We ran DFT-r2SCAN on Hf2NiYN4 (space group Cmcm) and found that its main component Vzz of the EFG tensor at Y is 9.54 ×10²¹ V/m², its quadrupole asymmetry parameter for yttrium is 0.15, its main component Vzz of the EFG tensor at Ni is -4.43 ×10²¹ V/m², its quadrupole asymmetry parameter for nickel is 0.63, its magnitude of e²qQ/h at the Ni site is 17.4 MHz and its frequency of the uppermost Ni NQR line is 9.24 MHz.
When Mn4CoO8 (space group R-3m) is calculated with r²SCAN+U, the Co local moment is -2.57 μ_B.
We ran DFT-r2SCAN on Y3Cu2In9 (space group Immm) and found that its real relative permittivity (n² − k²) at 633 nm is -5.2 and its imaginary dielectric function ε2(633 nm) is 26.
We ran r²SCAN+U on Ni3MnCr2P6O24 (space group R3) and found that its total magnetic moment per atom is 0.03 Bohr magnetons per atom.
We ran r²SCAN+rVV10 on C22H32CuF2N4O6 (space group P-1) and found that its total magnetic moment per atom is 0.01 Bohr magnetons per atom.
When VMnF4 (space group Cmmm) is calculated with r²SCAN+U, the VBM offset between the two spin channels is 2.07 eV and the spin splitting between the conduction band edges is 0.25 eV.
We ran DFT-r2SCAN on YbRbO2 (space group R-3m) and found that its average Rb Bader charge is 0.81 e, its average Yb Bader charge is 2.08 e and its average O Bader charge is -1.44 e.
When MnN4H8Cl2 (space group C2/m) is calculated with DFT-HSE06, the calculated minimum direct band gap is 4.96 eV.